Computed values

F⁻ attack on a MoO₂(OH)-OMoO₂OH cluster representing MoO₃ with Mo–O bond rupture in aqueous medium (extra explicit waters: 3, etchant: 1 M, path: new group binds to the metal first) was studied in ωB97M-V/SMD//B3LYP-D4 (remark: this method missed its lab check; includes the metal's uptake of water; the metal may hold too few waters; forms with a further bridge, which can be much lower, were left out), where its Gibbs energy change ΔG for forming the prereaction complex from the separated reactants at 25 °C equals -19.0 kJ/mol, its ΔG at 25 °C from the separated reactants to the first transition state (Mo–F bond formation with hydrogen transfer) equals -6.9 kJ/mol, its ΔG(separated reactants → intermediate) at 25 °C, with the bond still intact and a new ligand other than water on the metal equals -29.8 kJ/mol and its Gibbs free energy of the product complex relative to the separated reactants at 25 °C equals -10.8 kJ/mol. Within HSE06 on r2SCAN+rVV10 geometries, Mg-substituted m-phase HfO₂ (P21/c) with a Mg cation fraction of 3.12% and a compensating O-vacancy fraction of 1.56% (epitaxial constraint: polar phase (111), biaxial strain 0%, orientation of lowest energy for this phase, 1 SQS, Hf₃₁MgO₆₃) (remark: not checked against measurements; the monoclinic phase is strongly distorted) is found to have a highest occupied energy level vs. that of the ferroelectric Pca2_1 film, aligned on the anions of -0.08 eV and a CBM relative to the polar Pca21 film's CBM, anion-aligned of 0.16 eV. Within transition-state theory on rev-vdW-DF2//r2SCAN+rVV10, the reaction TiCl4 → TiCl3* + Cl* at a full inhibitor layer of acetic acid (bound by AcOH → C2H3O2* + ½ H2; 7.6 per nm²) on clean Ru(0001) (1.57 nm² surface unit cell, gas-phase pressure of 10 Pa) (remark: not checked against measurements; the adsorbed precursor is ionized, so this holds only at about one per cell; the inhibitors move aside, over an unknown barrier; with estimated vibrations) is found to have a decadic logarithm of the rate coefficient in s⁻¹ for reaction out of the adsorbed state at 250 °C of -11.0. The ligand transfer O* + Hhfac → O-H* + hfac*, which hands hfac to a top Si atom (originally bonded to 4 O) on amorphous SiO2 with 1.4 free OH per nm² (1.45 nm² cell) was studied in r2SCAN+rVV10 (remark: one patch of a glass that a learned potential made; the site is in a strained three-membered ring; the surface is metastable, as it has a lower form), where its Bader charge of the reacting Si atom at the transition state equals 3.34 e and its Bader charge of the reacting H atom at the transition state equals 0.67 e. an O vacancy holding one H in amorphous In-Zn oxide (In:Zn = 1:2) (site mean) was studied in HISS + transition-state theory with r2SCAN prefactors (remark: a learned potential made the glass; not checked against measurements; in r2SCAN it would probably ionise first at some sites), where its log10 hopping rate [s⁻¹], easiest (lowest-Ea) H hop among metals, charge +1, 100 °C equals -9.6, its log10 hopping rate [s⁻¹], easiest (lowest-Ea) H hop among metals, charge +1, 250 °C equals -3.0 and its log10 hopping rate [s⁻¹], easiest (lowest-Ea) H hop among metals, charge +1, 400 °C equals 0.7. wz-GaN with a cation-site Sc concentration of 25% ((0001) film, +3% biaxial strain, one Ga₃₆Sc₁₂N₄₈ SQS) was studied in DFT-LDA (remark: not checked against measurements), where its a-axis lattice parameter equals 3.336 angstrom and its cell length c equals 4.998 angstrom. Within r²SCAN, NiSi [#62] (MnP-type, b < a < c, uniaxial compression along [010], all other stress components relaxed) is found to have a deformation energy (6% compressive strain) of 9.3 meV per atom. cleavage of free MnF₂⁺ into MnF and F with the charge retained on the F fragment was studied in ωB97M-V//ωB97X-D3(BJ) (remark: not checked against measurements), where its reaction energy for dissociation at 0 K equals 11.89 eV. the gas-phase dissociative ionization e⁻ + Ir(C5Me5)(C2H4) → Ir(C5Me5) + C2H4⁺ + 2 e⁻ was studied in B2GP-PLYP-D3(BJ)//ωB97X-D3(BJ) (remark: not checked against measurements; a ground state's spin is unsure), where its thermochemical threshold at 0 K equals 13.47 eV. Within r2SCAN+rVV10, InMe3 adsorbed on 4H-SiC(0001), with one H on each top Si atom (1.02 intact molecules per nm²) is found to have a shortest nonbonded In···H distance between adsorbate In and surface H of 2.50 angstrom. aqueous [SnF4(OH)2]²⁻ (octahedral, singlet) was studied in ωB97M-V/SMD//B3LYP-D4 with no outer waters, where its Sn partial atomic charge (IAO) equals 2.06 e, its mean partial charge per fluorine ligand in the intrinsic atomic orbital basis equals -0.71 e, its IAO charge per coordinated OH group (avg.) equals -0.61 e and its highest IAO charge on any H atom equals 0.384 e. Within HSE06 on r2SCAN+rVV10 geometries, orthorhombic antipolar Hf₀.₅Zr₀.₅O₂ (space group No. 61, Pbca) containing cerium on 25% of its cation sites (fully relaxed, single Hf₁₂Zr₁₂Ce₈O₆₄ SQS) (remark: not checked against measurements) is found to have an energy relative to the polar orthorhombic Pca2_1 phase of 5.6 meV per formula unit.